{"compound": "W₂Nb₂S₇Se", "space_group": "P3m1, no. 156", "system": "[11̄00], [0001] shear strain component = +3.6%", "method": "GFN1-xTB (tight binding)", "density of electronic states g(E) within roughly 0.4 eV on either side of the Fermi level [states/eV per atom]": 0.550}
{"compound": "PbRhHf", "space_group": "Pnma, no. 62", "system": "+1.5% uniaxial deformation along [100], cell otherwise fixed", "method": "PBEsol", "density of electronic states g(E) within roughly 0.4 eV on either side of the Fermi level [states/eV per atom]": 0.559, "energy difference ΔE with respect to the unstrained lattice [meV/atom]": 1.480, "uniaxial stress σ (positive in tension) [GPa]": 1.716}
{"compound": "Au₉MnTi₂", "space_group": "P4/mmm, no. 123", "method": "r²SCAN", "density of electronic states g(E) within roughly 0.4 eV on either side of the Fermi level [states/eV per atom]": 0.704, "spin polarization near the Fermi level [%]": 23.38, "maximum atom-resolved spin moment [μB]": 4.494}
{"compound": "Zr₂WReS₈", "space_group": "P3m1, no. 156", "method": "rVV10", "density of electronic states g(E) within roughly 0.4 eV on either side of the Fermi level [states/eV per atom]": 0.388}
{"compound": "ordered Hf₀.₇₅Ti₀.₂₅Se₂", "space_group": "R3̄m, no. 166", "method": "LDA", "density of electronic states g(E) within roughly 0.4 eV on either side of the Fermi level [states/eV per atom]": 0.210}
{"compound": "Mn₄TaTi₃", "space_group": "Pmmm, no. 47", "method": "r²SCAN", "density of electronic states g(E) within roughly 0.4 eV on either side of the Fermi level [states/eV per atom]": 1.095}
{"compound": "NbZr₂HfSe₈", "space_group": "I4/mmm, no. 139", "method": "PBEsol", "density of electronic states g(E) within roughly 0.4 eV on either side of the Fermi level [states/eV per atom]": 0.756}
{"compound": "AuSbAs", "space_group": "P2₁3, no. 198", "system": "at p = 4 GPa", "method": "PBEsol+SOC", "density of electronic states g(E) within roughly 0.4 eV on either side of the Fermi level [states/eV per atom]": 0.385}
{"compound": "Ti2VPd12", "space_group": "I4/m", "method": "r²SCAN", "density of electronic states g(E) within roughly 0.4 eV on either side of the Fermi level [states/eV per atom]": 0.811, "spin polarization near the Fermi level [%]": 10.90, "maximum atom-resolved spin moment [μB]": 1.910}
{"compound": "MnSr₃N₃", "space_group": "P6₃/m, no. 176", "system": "(0001) in-plane biaxial strain of +1%", "method": "PBEsol", "density of electronic states g(E) within roughly 0.4 eV on either side of the Fermi level [states/eV per atom]": 0.460, "maximum atom-resolved spin moment [μB]": 0.984, "energy difference ΔE with respect to the unstrained lattice [meV/atom]": 1.020, "average of the two in-plane principal stresses (tension taken as positive) [GPa]": 0.882}
{"compound": "PdInF6", "space_group": "P2/c", "method": "r²SCAN", "density of electronic states g(E) within roughly 0.4 eV on either side of the Fermi level [states/eV per atom]": 0.366, "configurational energy (P1̄ ordering taken as zero) [meV/atom]": -37.62}
{"compound": "AlIn₂N₂Sb", "space_group": "P3m1, no. 156", "method": "LAK", "remark": "doubtful", "density of electronic states g(E) within roughly 0.4 eV on either side of the Fermi level [states/eV per atom]": 0.139}
{"compound": "CrZr₂HfC₄", "space_group": "P1, no. 1", "system": "Cm ordering", "method": "PBEsol", "density of electronic states g(E) within roughly 0.4 eV on either side of the Fermi level [states/eV per atom]": 0.384, "spin polarization near the Fermi level [%]": 44.17, "maximum atom-resolved spin moment [μB]": 1.502, "configurational energy (C2/m ordering taken as zero) [meV/atom]": 10.28}
{"compound": "C18H12CuS12", "space_group": "P-1", "system": "+1.5% biaxial strain in the (010) plane, other dimensions held", "method": "r²SCAN+rVV10", "density of electronic states g(E) within roughly 0.4 eV on either side of the Fermi level [states/eV per atom]": 0.140, "energy difference ΔE with respect to the unstrained lattice [meV/atom]": 1.129, "average of the two in-plane principal stresses (tension taken as positive) [GPa]": 0.858}
{"compound": "NiAg₂GeSe₄", "space_group": "I4̄, no. 82", "system": "spin polarization neglected", "method": "LDA", "density of electronic states g(E) within roughly 0.4 eV on either side of the Fermi level [states/eV per atom]": 0.621}
{"compound": "NiMnSi", "space_group": "Cm, no. 8", "method": "HSE06", "density of electronic states g(E) within roughly 0.4 eV on either side of the Fermi level [states/eV per atom]": 0.306, "spin polarization near the Fermi level [%]": 9.94, "maximum atom-resolved spin moment [μB]": 3.679}